Simulation summary

MoSrSiO5 (space group C2/c), (110) slab, terminated by Sr over O, from the bulk band edges / HSE06 / EA: 0.40 eV
NiN4H10S2O8 (space group P-1), (100) slab, terminated by O (out of SO2) over H, SO (out of SO2) and O / r²SCAN+U+rVV10 / outward relaxation of surface O atoms relative to the slab center: -0.42 Å